{"formula": "In6As5Sb", "sg": "P3m1", "case": "Cd substituting for In (site 2 of 6), 16.7% Cd", "xc": "r²SCANh", "remark": "doubtful", "net spin moment of the cell [μB]": 0.250, "largest spin moment on one atom [μB]": 0.122}
{"formula": "ordered CsYCdTe2.5Se0.5", "sg": "Amm2", "xc": "DFT (PBE)", "electron effective mass [electron masses]": 0.35}
{"formula": "Mo3S4Te4Ti", "sg": "P3m1", "case": "neutral Te-on-S antisite (site 1 of 4), supercell size: 36 atoms, reference: pure elements", "xc": "DFT (PBE)", "remark": "doubtful: it includes the strain energy of another functional's geometry", "formation energy [eV]": 0.97}
{"formula": "L12 AlZr3 (111) surface", "case": "t_film = 7.6 Å", "xc": "BLYP", "work function [eV]": 3.16}
{"formula": "ordered Mg2Ge0.5Si0.5O4", "sg": "P3m1", "case": "neutral O monovacancy (site 2 of 4), supercell size: 28 atoms, reference: pure elements", "xc": "DFT (PBE)", "remark": "doubtful: it includes the strain energy of another functional's geometry", "formation energy [eV]": 6.00}
{"formula": "MgO3Zn2 (001) surface", "sg": "Immm", "case": "t_film = 4.5 Å", "xc": "DFT (PBEsol)", "mean distance to the nearest neighbour [Å]": 2.078, "distance between the film's outermost nuclei [Å]": 2.873, "shortest distance between two atoms [Å]": 2.076}
{"formula": "HfZrTiN3", "sg": "Imm2", "case": "neutral N vacancy (site 3 of 3), 30-atom cell, from the pure elements", "xc": "PET-OMAD-S (machine-learned potential)", "formation energy [eV]": 3.14}
{"formula": "MgPb4S2Se4Sn", "sg": "P2/m", "xc": "PET-OMAD-S (machine-learned potential)", "shear modulus (Hill average) [GPa]": 25.86, "Young's modulus (Hill average) [GPa]": 66.63, "highest zone-centre vibration of the computed cell [cm⁻¹]": 212.1}
{"formula": "B2CTe", "sg": "P3m1", "case": "sheet, 5 layers", "xc": "DFT (r2SCAN)", "remark": "doubtful", "work function [eV]": 2.98}
{"formula": "BaSrBiCl", "sg": "P4/mmm", "case": "(110) surface, 6.6 Å film", "xc": "PBE+D3(BJ)", "electron affinity [eV]": 2.48}
{"formula": "C3Ge2Sn (010) surface", "sg": "Imm2", "case": "H-passivated thin film, t = 20.0 Å", "xc": "DFT (r2SCAN)", "surface energy relative to the bulk and H2 molecules [J/m²]": -0.261}
{"formula": "As3Ga2In (11-20) surface", "sg": "P3m1", "case": "t_film = 6.3 Å", "xc": "WC", "ionization energy [eV]": 4.96}
{"formula": "GeSSe", "sg": "P3m1", "xc": "MS2", "theoretical widest gap near the Fermi level [eV]": 0.381, "theoretical gap between filled and empty levels [eV]": 0.381}
{"formula": "N2TaW (11-20) surface", "sg": "P-6m2", "case": "t_film = 8.7 Å", "xc": "DFT-LDA", "work function [eV]": 4.44}
{"formula": "As4FeLi4Mn3O16", "sg": "Pm", "xc": "WC", "remark": "not the ground state", "largest spin moment on one atom [μB]": 4.389}
{"formula": "ordered Ge0.5Si0.5P", "case": "Se substitutional on P (site 5 of 6) in a sheet, Se doping level: 16.7%", "xc": "DFT (PBE)", "lattice constant a [Å]": 3.572, "lattice constant b [Å]": 21.65, "height between the outermost atoms [Å]": 4.841, "mean distance from the doped site to its 3 nearest neighbours [Å]": 2.537, "change in area per atom [%]": 2.284}
{"formula": "PtSTe (11-20) surface", "sg": "P3m1", "case": "t_film = 9.6 Å", "xc": "PET-OMat-S (machine-learned potential)", "surface energy [J/m²]": 0.84}
{"formula": "Al2As3GaIn3P3 (010) surface", "sg": "Cm", "case": "t_film = 18.4 Å", "xc": "revPBE", "theoretical smallest direct gap [eV]": 1.462}
{"formula": "rhombohedral Sb", "sg": "R-3m", "xc": "PW91", "remark": "doubtful", "density of states within about 0.2 eV of the Fermi level [states/eV per atom]": 0.083}
{"formula": "MoP3TaW", "sg": "Amm2", "xc": "PET-MAD-S 1.6 (machine-learned potential)", "shear modulus (Hill average) [GPa]": 127.4, "Young's modulus (Hill average) [GPa]": 317.3, "Poisson's ratio (Hill average)": 0.245}
{"formula": "α-HgNa (001) surface", "case": "t_film = 10.7 Å", "xc": "PBEsol+D3(BJ)", "remark": "doubtful: it includes the strain energy of another functional's geometry", "surface energy [J/m²]": 0.65}
{"formula": "FeB-type BMn (001) surface", "sg": "Pnma", "case": "t_film = 4.1 Å", "xc": "rev-vdW-DF2", "remark": "doubtful: it includes the strain energy of another functional's geometry", "surface energy [J/m²]": 3.35}
{"formula": "ordered Si2.25Ge0.75N4", "sg": "P1", "case": "neutral N monovacancy (site 6 of 16), supercell size: 28 atoms, reference: pure elements", "xc": "DFT (PBEsol)", "remark": "doubtful: it includes the strain energy of another functional's geometry", "formation energy [eV]": 4.03}
{"formula": "CaSi2Zn2", "sg": "Imm2", "xc": "DFT (PBE)", "density of states within about 0.4 eV of the Fermi level [states/eV per atom]": 0.241}
{"formula": "MoNTi", "sg": "I-4m2", "case": "C substitutional on N (next to 2 Mo and 4 Ti), doped with 10% carbon and biaxially strained by +0.8% in the (001) plane", "xc": "RPBE", "density of states within about 0.4 eV of the Fermi level [states/eV per atom]": 0.667}
{"formula": "Sc3In2AlN6", "sg": "P2/m", "xc": "DFT (PBEsol)", "remark": "doubtful", "electron effective mass [electron masses]": 0.28}
{"formula": "ordered Sn0.5Si0.5O2 (010) surface", "sg": "Cmmm", "case": "t_film = 9.7 Å", "xc": "DFT (r2SCAN)", "ionization energy [eV]": 7.26}
{"formula": "Si7Ge", "sg": "P-43m", "case": "neutral Si vacancy (next to 1 Ge and 3 Si), 32-atom cell", "xc": "hybrid DFT (HSE06)", "theoretical gap between filled and empty levels [eV]": 0.000}
{"formula": "MoS2Se2Ta", "sg": "P-6m2", "case": "(0001) biaxial strain ε_∥ = -3%, ordered-cell indexing", "xc": "DFT-LDA", "remark": "doubtful", "density of states within about 0.4 eV of the Fermi level [states/eV per atom]": 0.436}
{"formula": "Hf2TaC3", "sg": "I4/mmm", "xc": "DFT (PBE)", "density of states within about 0.2 eV of the Fermi level [states/eV per atom]": 0.211}
{"formula": "rock-salt SY (001) surface", "case": "t_film = 16.4 Å", "xc": "DFT (r2SCAN)", "work function [eV]": 2.22}
{"formula": "AlGaInP3 (010) surface", "sg": "Imm2", "case": "t_film = 8.0 Å", "xc": "DFT (r2SCAN)", "remark": "doubtful: it includes the strain energy of another functional's geometry", "surface energy [J/m²]": 0.85}